Computed values

crystal	system	theory	remark	q(EF = E_VBM), GaN [e]	equilibrium charge state with EF at the conduction band edge of GaN [e]
N vacancy near the interface of Si3N4 on polar GaN surfaces	1.4 Å into the GaN from interface 1 (Ga-face (0001) GaN against Si3N4), site bonded to 4 Ga	HISS	one site in one model; shallow levels aren't counted	3	-1
N vacancy near the interface of SiO2 on polar GaN surfaces	3.9 Å into the GaN from interface 1 (Ga-face (0001) GaN against SiO2), site bonded to 4 Ga	HISS	one site in one model; shallow levels aren't counted	3	-1